Relaxed structures from a DFT study of an ordered monolayer of the thiol C8H18S (R-SH → RS* + ½ H2, R = octyl) on bare ZrN(100)

They can include metastable forms, forms that only their symmetry keeps from distorting, and reference structures, such as a clean host or a free molecule. Many lattices were held, and may come from another functional. Learned potentials proposed many of the starting structures, and made any amorphous part.

A slab (8 C, 17 H, 8 N, 1 S and 8 Zr atoms), relaxed in rev-vdW-DF2 with the first 8 atoms held:
42
Lattice="4.4883 0.8977 0 -0.8977 4.4883 0 0 0 36" pbc="T T F"
N 0 0 1
Zr 2.244 0.449 1
Zr -0.449 2.244 1
N 1.795 2.693 1
Zr 0 0 3.289
N 2.244 0.449 3.289
N -0.449 2.244 3.289
Zr 1.795 2.693 3.289
Zr 2.25 0.457 5.584
Zr 4.035 3.135 5.576
N 1.785 2.701 5.66
N -0.886 4.482 5.663
N 2.294 0.526 7.814
N 3.991 3.068 7.791
Zr 1.779 2.701 7.919
Zr -0.883 4.475 7.921
S 0.325 3.36 10.118
H 2.303 0.995 10.597
C 1.152 4.588 11.198
H 2.104 4.147 11.54
H 0.236 0.954 11.995
C 1.159 0.48 12.377
H 2.141 2.356 12.847
H -0.049 4.047 12.907
C 1.849 1.421 13.365
H 2.794 0.962 13.715
H 0.031 2.227 14.221
C 0.969 1.754 14.57
H 0.663 0.81 15.065
H 1.94 3.613 15.113
C 1.648 2.66 15.597
H 2.592 2.188 15.931
H -0.165 3.448 16.484
C 0.771 2.956 16.814
H 0.46 1.999 17.278
H 1.764 4.783 17.406
C 1.46 3.824 17.867
H 2.397 3.331 18.186
H 0.549 0.125 18.804
C 0.583 4.097 19.089
H 0.299 3.155 19.589
H 1.103 4.726 19.829

A slab (8 C, 17 H, 8 N, 1 S and 8 Zr atoms), relaxed in rev-vdW-DF2 with the first 8 atoms held:
42
Lattice="4.4883 0.8977 0 -0.8977 4.4883 0 0 0 36" pbc="T T F"
N 0 0 1
Zr 2.244 0.449 1
Zr -0.449 2.244 1
N 1.795 2.693 1
Zr 0 0 3.289
N 2.244 0.449 3.289
N -0.449 2.244 3.289
Zr 1.795 2.693 3.289
Zr 4.033 3.147 5.576
Zr 1.355 4.931 5.585
N 0.01 0.011 5.66
N 1.789 2.681 5.663
N 3.968 3.191 7.792
N 1.424 4.888 7.814
Zr 0.01 0.016 7.919
Zr 1.783 2.678 7.92
S 0.67 1.474 10.118
H 1.887 4.865 10.596
C 1.897 0.65 11.2
H 0.551 4.197 11.559
H 2.807 2.449 11.97
C 2.298 1.55 12.365
H 1.383 1.901 12.88
H 3.228 4.984 12.868
C 3.204 0.844 13.374
H 1.801 4.419 13.745
H 4.102 2.637 14.19
C 3.572 1.738 14.558
H 2.642 2.111 15.032
H -0.035 4.241 15.146
C 4.425 1.037 15.615
H 2.984 4.635 15.987
H 0.877 1.912 16.432
C 0.3 1.04 16.795
H 3.861 2.355 17.235
H 1.12 4.387 17.446
C 1.094 0.322 17.887
H -0.389 3.945 18.25
H 2.079 2.078 18.734
C 1.456 1.229 19.063
H 0.55 1.647 19.534
H 2.016 0.681 19.839

A slab (16 C, 34 H, 20 N, 2 S and 20 Zr atoms), relaxed in rev-vdW-DF2 with the first 20 atoms held:
92
Lattice="0 11.6696 0 -4.4883 -0.8977 0 0 0 36" pbc="T T F"
Zr -2.244 -0.449 1
N 0 0 1
N -2.693 1.795 1
Zr -0.449 2.244 1
Zr -3.142 4.04 1
N -0.898 4.488 1
N -3.591 6.284 1
Zr -1.346 6.732 1
Zr -4.04 8.528 1
N -1.795 8.977 1
N -2.244 -0.449 3.289
Zr 0 0 3.289
Zr -2.693 1.795 3.289
N -0.449 2.244 3.289
N -3.142 4.04 3.289
Zr -0.898 4.488 3.289
Zr -3.591 6.284 3.289
N -1.346 6.732 3.289
N -4.04 8.528 3.289
Zr -1.795 8.977 3.289
Zr -1.36 6.742 5.549
Zr -0.459 2.228 5.553
Zr -3.16 4.036 5.599
N -0.913 4.485 5.624
N -3.603 6.286 5.638
Zr -4.016 8.543 5.586
Zr -2.219 11.219 5.583
N -4.464 -0.893 5.668
N -2.706 1.788 5.652
N -1.774 8.981 5.666
N -0.533 2.276 7.77
Zr -0.933 4.485 7.791
N -1.412 6.677 7.759
N -3.966 8.6 7.823
N -2.145 11.186 7.82
Zr -4.45 -0.863 7.922
Zr -2.719 1.787 7.902
N -3.175 4.034 7.939
Zr -3.608 6.291 7.882
Zr -1.741 8.965 7.914
S -3.829 0.638 10.131
S -0.309 8.103 10.134
H -1.657 6.098 10.22
H -1.78 11.095 10.599
H -3.811 4.508 10.933
C -1.081 6.675 10.975
C -2.612 -0.194 11.22
H -3.639 9.577 11.321
H -1.191 3.922 11.649
C -0.061 5.779 11.671
H -1.821 7.06 11.695
H -2.188 0.577 11.887
C -3.249 10.344 12.019
C -0.718 4.599 12.39
H -3.975 5.486 12.399
H -1.389 9.322 12.429
H -3.406 2.519 12.597
H -4.127 10.729 12.572
H -1.537 4.972 13.035
C -2.27 9.685 12.993
H -3.357 7.818 13.052
C -4.219 2.905 13.241
H -0.781 1.916 13.263
H -1.885 10.441 13.705
C -2.897 8.526 13.77
C -0.384 2.646 13.996
H -3.737 3.59 13.967
H -1.064 7.404 14.027
H -3.038 0.675 14.409
H -3.732 8.901 14.391
H -1.261 3.023 14.557
H -3.014 5.926 14.705
C -1.898 7.779 14.653
H -0.466 0.043 14.975
C -3.923 1.041 14.963
C -2.518 6.612 15.421
H -1.436 8.486 15.37
H -0.702 5.454 15.585
C -0.083 0.774 15.711
H -3.537 1.776 15.698
H -3.324 6.989 16.079
H -2.728 10.465 16.16
H -0.971 1.143 16.259
H -2.616 3.946 16.306
C -1.505 5.822 16.251
C -3.621 10.847 16.683
C -2.126 4.646 17.003
H -1.012 6.505 16.968
H -4.107 9.994 17.183
H -3.273 -0.128 17.465
H -1.368 4.079 17.567
H -2.892 4.989 17.718

A slab (16 C, 34 H, 20 N, 2 S and 20 Zr atoms), relaxed in rev-vdW-DF2 with the first 20 atoms held:
92
Lattice="-3.5906 6.2836 0 -6.2836 -3.5906 0 0 0 36" pbc="T T F"
Zr -6.732 -1.347 1
N -4.488 -0.898 1
Zr -2.244 -0.449 1
N 0 0 1
N -7.181 0.898 1
Zr -4.937 1.346 1
N -2.693 1.795 1
Zr -7.63 3.142 1
N -5.386 3.591 1
Zr -3.142 4.04 1
N -6.732 -1.347 3.289
Zr -4.488 -0.898 3.289
N -2.244 -0.449 3.289
Zr 0 0 3.289
Zr -7.181 0.898 3.289
N -4.937 1.346 3.289
Zr -2.693 1.795 3.289
N -7.63 3.142 3.289
Zr -5.386 3.591 3.289
N -3.142 4.04 3.289
Zr -6.721 -1.328 5.565
Zr -2.262 -0.435 5.574
N -0.001 0 5.629
Zr -4.934 1.347 5.612
Zr -7.613 3.13 5.564
Zr -3.154 4.022 5.571
N -4.483 -0.9 5.653
N -7.185 0.893 5.654
N -2.688 1.802 5.661
N -5.391 3.598 5.66
N -6.661 -1.383 7.787
N -2.209 -0.372 7.822
N -7.66 3.06 7.777
N -3.216 4.077 7.803
Zr -3.59 6.281 7.772
Zr -4.455 -0.904 7.914
Zr -7.173 0.856 7.914
Zr -2.685 1.84 7.917
Zr -5.431 3.602 7.913
N -4.936 1.348 7.971
S -6.994 4.258 10.128
S -7.878 -0.53 10.155
H -3.292 4.769 10.334
H -2.052 -0.104 10.767
H -4.347 0.768 10.995
C -2.771 4.123 11.073
C -2.807 -0.732 11.277
H -3.546 3.487 11.531
H -7.505 1.92 11.662
C -3.945 0.136 11.814
H -6.097 -3.199 11.942
H -2.297 -1.25 12.108
H -4.785 -0.509 12.134
C -8.357 1.391 12.125
H -2.634 1.642 12.648
C -9.316 2.411 12.74
H -5.015 2.543 12.773
H -7.936 0.734 12.911
C -3.484 1.014 12.978
H -3.921 5.477 13.14
H -7.825 3.807 13.465
C -4.582 1.902 13.567
H -6.469 -1.355 13.651
H -3.081 0.364 13.78
H -5.417 1.27 13.925
C -8.703 3.257 13.854
C -6.124 -2.044 14.447
H -3.2 3.367 14.351
H -5.507 4.376 14.529
H -8.318 2.594 14.655
C -4.061 2.773 14.712
H -0.741 0.987 14.768
H -4.698 -0.663 15.315
C -5.097 3.717 15.321
H -6.982 0.41 15.425
H -3.655 2.117 15.508
C -5.593 -1.236 15.629
H -5.958 3.134 15.702
H -3.657 5.148 16.06
C -6.629 -0.277 16.219
H -2.356 -0.059 16.284
H -5.245 -1.929 16.421
C -4.523 4.578 16.447
H -7.519 -0.854 16.532
C -1.953 -0.742 17.051
H -5.215 1.127 17.108
H -4.121 3.917 17.238
C -6.097 0.532 17.4
H -2.808 -1.288 17.484
H -1.509 -0.124 17.848
H -6.856 1.228 17.792
H -5.789 -0.13 18.227

A slab (16 C, 34 H, 20 N, 2 S and 20 Zr atoms), relaxed in rev-vdW-DF2 with the first 20 atoms held:
92
Lattice="0 11.6696 0 -4.4883 -0.8977 0 0 0 36" pbc="T T F"
Zr -2.244 -0.449 1
N 0 0 1
N -2.693 1.795 1
Zr -0.449 2.244 1
Zr -3.142 4.04 1
N -0.898 4.488 1
N -3.591 6.284 1
Zr -1.346 6.732 1
Zr -4.04 8.528 1
N -1.795 8.977 1
N -2.244 -0.449 3.289
Zr 0 0 3.289
Zr -2.693 1.795 3.289
N -0.449 2.244 3.289
N -3.142 4.04 3.289
Zr -0.898 4.488 3.289
Zr -3.591 6.284 3.289
N -1.346 6.732 3.289
N -4.04 8.528 3.289
Zr -1.795 8.977 3.289
Zr -3.128 4.031 5.54
Zr -2.24 -0.444 5.585
Zr -0.452 2.232 5.59
N -0.884 4.485 5.625
N -3.591 6.284 5.624
Zr -1.347 6.733 5.599
Zr -4.057 8.536 5.562
N -4.484 -0.896 5.668
N -2.696 1.794 5.673
N -1.809 8.978 5.657
N -3.077 4.081 7.739
N -2.201 -0.381 7.811
Zr -3.589 6.271 7.799
N -4.106 8.465 7.78
Zr -2.716 1.826 7.908
N -0.48 2.189 7.85
Zr -0.883 4.474 7.876
N -1.347 6.728 7.931
Zr -1.821 8.97 7.908
Zr -4.478 10.753 7.923
H -2.797 4.823 10.071
S -3.262 9.642 10.13
S -4.277 2.928 10.224
H -1.997 0.004 10.493
H -4.474 5.324 10.49
C -3.671 4.592 10.715
C -2.409 10.891 11.162
H -1.547 10.398 11.643
H -4.199 0.315 11.692
H -1.912 6.423 11.734
H -3.576 6.91 12.048
C -3.335 -0.154 12.199
C -3.242 4.771 12.167
H -2.215 1.684 12.394
H -2.421 4.067 12.392
C -2.782 6.215 12.389
H -4.081 4.526 12.844
H -3.747 10.719 12.849
C -2.617 0.891 13.054
H -1.099 8.2 13.329
H -1.74 0.428 13.545
H -4.331 2.084 13.597
H -2.779 8.671 13.6
C -2.415 6.556 13.833
C -1.975 8.013 13.983
C -3.527 1.519 14.109
H -1.609 5.882 14.184
H -2.185 3.171 14.517
H -3.285 6.362 14.491
H -4.038 0.718 14.681
H -0.371 10.086 14.873
C -2.787 2.435 15.084
H -2.058 10.519 15.171
C -1.631 8.417 15.417
H -4.422 3.799 15.46
C -1.23 9.888 15.543
H -2.059 1.835 15.664
H -0.807 7.779 15.792
C -3.715 3.177 16.045
H -2.498 8.214 16.076
H -2.346 4.787 16.494
H -4.341 2.446 16.592
C -2.974 4.063 17.046
C -0.877 10.301 16.971
H -0.562 11.356 17.021
H -0.112 6.363 17.443
H -0.053 9.686 17.371
H -2.272 3.438 17.63
H -1.741 10.175 17.644
C -3.905 4.814 17.998
H -0.027 5.012 18.593
H -3.34 5.448 18.699

A slab (8 C, 17 H, 12 N, 1 S and 12 Zr atoms), relaxed in rev-vdW-DF2 with the first 12 atoms held:
50
Lattice="-3.5906 6.2836 0 -4.4883 -0.8977 0 0 0 36" pbc="T T F"
Zr -2.244 -0.449 1
N 0 0 1
Zr -4.937 1.347 1
N -2.693 1.795 1
N -5.386 3.591 1
Zr -3.142 4.04 1
N -2.244 -0.449 3.289
Zr 0 0 3.289
N -4.937 1.347 3.289
Zr -2.693 1.795 3.289
Zr -5.386 3.591 3.289
N -3.142 4.04 3.289
Zr -2.256 -0.442 5.557
N -0.012 -0.002 5.648
Zr -4.923 1.34 5.563
N -5.387 3.59 5.627
Zr -3.143 4.04 5.596
N -2.681 1.797 5.66
N -4.882 1.404 7.801
Zr -5.388 3.593 7.797
N -5.895 5.779 7.782
Zr -0.023 0.021 7.9
Zr -2.664 1.779 7.911
N -3.141 4.039 7.935
S -1.218 0.991 10.149
H -6.23 5.328 10.274
H -3.869 4.545 10.823
C -5.586 5.856 11.005
H -5.779 3.089 11.522
C -4.569 4.893 11.611
H -2.673 -0.029 11.78
H -3.496 2.395 12.292
C -5.234 3.686 12.281
H -3.946 5.435 12.348
H -5.458 0.997 12.988
C -4.243 2.781 13.014
H -6.002 4.043 12.994
C -4.915 1.61 13.733
H -3.674 3.386 13.749
H -3.167 0.335 13.811
H -5.682 2 14.43
C -3.937 0.725 14.506
H -4.29 6.142 14.488
C -4.605 -0.45 15.221
H -3.386 1.34 15.244
H -6.474 4.491 15.23
H -0.856 0.837 15.946
C -7.202 4.92 15.939
H -3.223 4.979 16.442
H -6.63 5.474 16.701

A slab (8 C, 17 H, 12 N, 1 S and 12 Zr atoms), relaxed in rev-vdW-DF2 with the first 12 atoms held:
50
Lattice="-3.5906 6.2836 0 -4.4883 -0.8977 0 0 0 36" pbc="T T F"
Zr -2.244 -0.449 1
N 0 0 1
Zr -4.937 1.347 1
N -2.693 1.795 1
N -5.386 3.591 1
Zr -3.142 4.04 1
N -2.244 -0.449 3.289
Zr 0 0 3.289
N -4.937 1.347 3.289
Zr -2.693 1.795 3.289
Zr -5.386 3.591 3.289
N -3.142 4.04 3.289
Zr -2.257 -0.444 5.562
N -0.012 -0.002 5.647
Zr -4.924 1.34 5.56
N -5.387 3.589 5.628
Zr -3.144 4.04 5.596
N -2.683 1.797 5.657
N -4.88 1.404 7.786
Zr -5.386 3.595 7.804
N -5.902 5.776 7.8
Zr -0.024 0.015 7.896
Zr -2.667 1.782 7.904
N -3.141 4.039 7.932
S -1.169 1.088 10.125
H -4.94 4.188 10.453
H -2.988 -0.324 10.894
C -1.951 -0.151 11.23
C -4.776 4.817 11.359
H -3.687 5.01 11.381
H -4.644 2.05 11.913
H -2.016 0.332 12.22
H -6.276 3.835 12.575
C -5.186 4.029 12.605
C -4.442 2.705 12.781
H -3.35 2.891 12.78
H -4.398 -0.024 13.366
H -5.021 4.671 13.492
H -5.936 1.838 14.086
C -4.836 1.977 14.069
C -4.158 0.617 14.239
H -3.059 0.752 14.22
H -3.155 5.059 14.843
H -4.6 2.615 14.944
C -4.551 -0.107 15.528
H -1.159 0.645 15.541
C -7.44 4.828 15.698
H -6.346 4.953 15.761
H -4.322 0.542 16.393
H -3.283 5.208 16.613

A slab (8 C, 17 H, 12 N, 1 S and 12 Zr atoms), relaxed in rev-vdW-DF2 with the first 12 atoms held:
50
Lattice="-3.5906 6.2836 0 -4.4883 -0.8977 0 0 0 36" pbc="T T F"
Zr -2.244 -0.449 1
N 0 0 1
Zr -4.937 1.347 1
N -2.693 1.795 1
N -5.386 3.591 1
Zr -3.142 4.04 1
N -2.244 -0.449 3.289
Zr 0 0 3.289
N -4.937 1.347 3.289
Zr -2.693 1.795 3.289
Zr -5.386 3.591 3.289
N -3.142 4.04 3.289
Zr -4.939 1.345 5.597
N -2.695 1.796 5.629
Zr -3.134 4.051 5.557
Zr -5.846 5.824 5.563
N -0.013 -0.002 5.651
N -5.376 3.592 5.657
N -2.323 -0.424 7.795
Zr -2.697 1.787 7.807
N -3.067 4.012 7.77
N -4.939 1.346 7.943
Zr -5.366 3.61 7.906
Zr -3.613 6.264 7.896
S -4.208 4.754 10.122
H -3.143 0.403 10.375
H -1.783 1.175 11.245
C -2.526 0.355 11.297
H -6.194 4.495 11.427
C -5.422 5.281 11.395
H -4.84 2.006 11.803
H -4.876 5.239 12.353
H -4.161 -0.319 12.523
C -3.43 0.513 12.526
C -4.181 1.835 12.677
H -3.464 2.679 12.675
H -2.811 0.357 13.432
H -6.433 3.375 13.412
H -1.247 1.915 13.942
C -5.003 1.848 13.97
C -5.739 3.158 14.246
H -5.009 3.991 14.259
H -4.331 1.624 14.822
H -3.439 5.628 15
H -2.766 3.23 15.547
C -6.519 3.158 15.561
C -7.234 4.484 15.822
H -6.512 5.315 15.9
H -5.827 2.937 16.395
H -3.329 5.355 16.756
